Calculated properties

When Co(i) in alpha-gallium nitride (charge +2, spin 3/2, about C3v symmetry, nucleus: Ga with 4 N at 1.84 to 2.09 Å and 1 Co at 2.33 Å, 2.33 Å from the atom with the most spin, mean of 3 alike) is calculated with r2SCAN on HSE06 geometries, the ⁶⁹Ga quadrupole coupling constant is -51.0 MHz and the net spin within the atom's Voronoi cell is -0.005 electrons.